{"compound": "CrFe2O6Zn", "space_group": "R3", "method": "r2SCAN+U", "ΔH_f [eV atom⁻¹]": -1.7}
{"compound": "BiCrCs2S4", "space_group": "R-3m", "method": "r2SCAN+rVV10", "ΔH_f [eV atom⁻¹]": -1.0}
{"compound": "FeO4Rb2Zn", "space_group": "I-4", "method": "DFT-PBE", "ΔH_f [eV atom⁻¹]": -1.4}
{"compound": "CaV2O4S", "space_group": "P-1", "method": "DFT (r2SCAN)", "ΔH_f [eV atom⁻¹]": -2.5}
{"compound": "CrF6PdTl", "space_group": "Pmmm", "method": "r2SCAN+U", "ΔH_f [eV atom⁻¹]": -2.2}
{"compound": "MnNi2Sc", "space_group": "Fm-3m", "method": "DFT (r2SCAN)", "ΔH_f [eV atom⁻¹]": -0.4}
{"compound": "Fe2H7La", "space_group": "Pmma", "method": "DFT (r2SCAN)", "ΔH_f [eV atom⁻¹]": -0.2}
{"compound": "RbReF6", "space_group": "R-3m", "method": "DFT (r2SCAN)", "ΔH_f [eV atom⁻¹]": -2.6}
{"compound": "LiLuOF2", "space_group": "Pnma", "method": "DFT (r2SCAN)", "ΔH_f [eV atom⁻¹]": -3.7}
{"compound": "F7Na2NiV", "space_group": "Imma", "method": "DFT (r2SCAN)", "ΔH_f [eV atom⁻¹]": -2.9}
{"compound": "Li2MoO4", "space_group": "Pmn21", "expt.": "Li2MoO4 (R-3): formation enthalpy = -2.251 eV/atom (298 K)", "method": "DFT-PBE", "ΔH_f [eV atom⁻¹]": -2.2}
{"compound": "AlCu4Zr", "space_group": "F-43m", "method": "DFT (r2SCAN)", "ΔH_f [eV atom⁻¹]": -0.2}
{"compound": "CoZn2Al2", "space_group": "I4/mmm", "method": "DFT (r2SCAN)", "ΔH_f [eV atom⁻¹]": -0.2}
{"compound": "Hf2RhIn8", "space_group": "P4/mmm", "method": "DFT (r2SCAN)", "ΔH_f [eV atom⁻¹]": -0.2}
{"compound": "Br2Tl", "space_group": "I41/a", "method": "DFT-PBE", "ΔH_f [eV atom⁻¹]": -0.6}
{"compound": "Ca2Au3In", "space_group": "R-3m", "method": "DFT (r2SCAN)", "ΔH_f [eV atom⁻¹]": -0.7}